Within r2SCAN+rVV10//rev-vdW-DF2, MoO2I adsorbed on Mo(110) precovered with 6.2 O per nm² (1.12 nm² cell) (remark: the same calculation in rev-vdW-DF2 missed its lab check on clean surfaces; the layer rearranges into a higher form than its reference, and a lower one may exist; a bond is so stretched that an adsorbate may be little more than its pieces; an adsorbed state may be short-lived) is found to have a change in adsorption energy from the clean surface (positive if weaker) of 1.53 eV.
CH3CH2OH adsorbed on Rh(111) precovered with 1.9 acac per nm² (1.57 nm² cell, acac: acetylacetonate) was studied in r2SCAN+rVV10//rev-vdW-DF2 (remark: the same calculation in rev-vdW-DF2 missed its lab check on clean surfaces; the slab's lower magnetic state isn't used; the clean surface's cell may differ in width), where its change in adsorption energy from the clean surface (positive if weaker) equals -0.17 eV.
SiH3N(CH3)2 adsorbed on Si-terminated NbSi2(10-12) precovered with 6.5 Br per nm² (1.53 nm² cell) was studied in optB88-vdW//rev-vdW-DF2 (remark: the same calculation in rev-vdW-DF2 missed its lab check on clean surfaces; the surface itself rearranges; an adsorbed state may be short-lived; it may split as it lands; it binds differently on the clean surface), where its change in adsorption energy from the clean surface (positive if weaker) equals 0.98 eV.
Within rev-vdW-DF2, atomic Cl adsorbed on Co/Si-terminated CoSi(100) precovered with 1.9 (EtCp) per nm² (1.56 nm² surface supercell) (remark: this method missed its lab check on clean surfaces; the clean surface's cell may differ in width) is found to have a change in adsorption energy from the clean surface (positive if weaker) of -0.12 eV.
Ni(iPr-amd)2 adsorbed on Ni/Si-terminated NiSi(111) precovered with 3.9 Cl per nm² (1.54 nm² cell, iPr-amd: N,N'-diisopropylacetamidinate) was studied in rev-vdW-DF2 (remark: this method missed its lab check on clean surfaces; the surface itself rearranges; the layer rearranges into a higher form than its reference, and a lower one may exist; an adsorbed state may be short-lived; the search may have missed a lower arrangement of the layer; it binds differently on the clean surface), where its change in adsorption energy from the clean surface (positive if weaker) equals 1.28 eV.
Within RPBE//rev-vdW-DF2, CO$_{2}$/CO-covered tetragonal WSi$_{2}$(112) (Si-terminated, 9.6 CO/nm²) (1.24 nm² surface supercell) (remark: the same calculation in rev-vdW-DF2 missed its lab check on clean surfaces; the surface itself rearranges; the layer rearranges into a lower form than its reference; an adsorbed state may be short-lived; the layer has a lower arrangement that the search missed; the search may have missed a lower arrangement of the layer; may include a further rebuilding of the surface; the layer is metastable; it binds differently on the clean surface) is found to have a change in adsorption energy from the clean surface (positive if weaker) of 1.43 eV.
Si$_{2}$H$_{6}$/(CH$_{3}$)$_{3}$CN-covered tetragonal MoSi$_{2}$(112) (Si-terminated, 2.4 (CH$_{3}$)$_{3}$CN/nm²) (1.65 nm² surface supercell) was studied in optB88-vdW//rev-vdW-DF2 (remark: the same calculation in rev-vdW-DF2 missed its lab check on clean surfaces; the clean surface's cell may differ in width), where its change in adsorption energy from the clean surface (positive if weaker) equals 0.00 eV.